Simulation summary

Formula  Symmetry  Functional  Lowest optical phonon frequency at Γ (imaginary shown as negative) [cm⁻¹]
La-Co-Al compound LaCoAl$_{6}$  No. 123  PET-OMAD-S (machine-learned potential)  56.71